DFT results

According to PBEsol+SOC, RuAg2Br6 (Fm-3m, no. 225) (lattice parameters set to K2RuBr6 values) has an electronic DOS in a window of about ±0.2 eV centered on the Fermi energy of 0.490 states/eV per atom, a maximum local spin moment of 1.306 Bohr magnetons and a largest absolute orbital contribution to an atom's magnetic moment of 0.162 Bohr magnetons. At the optB88-vdW level, MoCaB4 (P6/mmm, no. 191) shows an electronic DOS in a window of about ±0.2 eV centered on the Fermi energy of 0.209 states/eV per atom. According to DD-r²SCANH, InK4I3Br2 (C2/m, no. 12) has a calculated min. direct gap of 4.629 eV. At the hybrid DFT (HSE06) level, FePb (P6/mmm) shows a ΔHf of 0.2 eV atom⁻¹. At the PET-OMat-S (machine-learned potential) level, In4ZnPd (P4/mmm, no. 123) shows an arithmetic mean of the Voigt and Reuss shear moduli of 19.17 GPa, a Hill-averaged Young's modulus of 50.55 GPa, an elastic stiffness c11 of 73.41 GPa, an elastic stiffness c12 of 35.74 GPa, an elastic stiffness c13 of 33.81 GPa and an elastic stiffness c33 of 64.56 GPa. According to DFT (LDA), HgMgTe2 (P3m1, no. 156) (remark: doubtful: the gap is so narrow that the bands may be crossed or inverted) has a calculated Eg of 0.1 eV. At the DFT-PBEsol level, AgLaCaS3 (P2_1/m, no. 11) (remark: without LO-TO splitting) shows a maximum zone-center phonon frequency (no LO-TO splitting) of 289 1/cm. According to DFT (LDA), PbB2S3F2 (P31m) has a calculated Eg of 2.8 eV. At the hybrid DFT (HSE06) level, Y2C3N6 (C2/m) (-3% biaxial strain in the (001) plane) shows a calculated min. direct gap of 3.715 eV, an elastic strain energy of 12.87 meV per atom and an average of the two in-plane principal stresses (tension taken as positive) of -5.666 GPa. At the DFT-PBEsol level, AgCa2LiI6 (R3, no. 146) shows a me* of 0.37 m₀. According to DFT-PBEsol, VTiC2 (R3m, no. 160) (remark: without LO-TO splitting) has a maximum zone-center phonon frequency (no LO-TO splitting) of 704 1/cm. According to DFT-PBEsol, CaTi2Ir2 (I4/mmm) (remark: without LO-TO splitting) has a maximum zone-center phonon frequency (no LO-TO splitting) of 302 1/cm. According to hybrid DFT (HSE06), ZnMg3O4 (Imm2, no. 44) has a calculated min. direct gap of 4.535 eV. According to PET-MAD-S 1.6 (machine-learned potential), SnCdNaRbCl6 (R3, no. 146) has a bulk modulus B of 27 GPa. According to AM05, In6Zn3Hf2La (C2/m, no. 12) has a volume per atom of 21 Å³ per atom. At the hybrid DFT (HSE06) level, Ba3GeS3O2 (Cmm2) shows a me* of 0.74 m₀. At the rev-vdW-DF2 level, SnAl2ZnO6 (P-3m1, no. 164) shows a bulk modulus B of 90 GPa. At the DFT (r2SCAN) level, Y3ZrN4 (Cmmm) shows a room-temperature resistivity of 17 uOhm cm. At the hybrid DFT (HSE06) level, LuTi2Ga4 (I4/mmm) (+3.6% uniaxial strain along [001], other dimensions held) shows a calculated Eg of 0.0 eV. At the DFT-PBEsol level, half-Heusler SnIrTa shows a bulk modulus B of 198 GPa. Experiment gives unstrained BeO (bromellite, P63mc) a highest zone-centre phonon of 1097 cm⁻¹ (Raman). At the DFT-PBEsol level, zinc-blende beryllia (-3% (001) biaxial strain) (remark: without LO-TO splitting) shows a maximum zone-center phonon frequency (no LO-TO splitting) of 763 1/cm. According to MACE-MPA-0 (machine-learned potential), PtPd2Ta (P4/mmm, no. 123) (lattice parameters set to VPd2Pt values) has a lowest optical-branch frequency at the BZ center (negative for an imaginary mode) of 104.2 1/cm. At the DFT (LDA) level, AlGaBAs3 (Imm2, no. 44) shows a me* of 0.35 m₀. At the DFT-PBEsol level, CdZnLi2Rb2Se4 (C222, no. 21) shows a lowest optical-branch frequency at the BZ center (negative for an imaginary mode) of 51.83 1/cm, an orientationally averaged electronic relative permittivity εr,∞ of 5.302 and a zero-frequency electronic refractive index (directional average) of 2.303.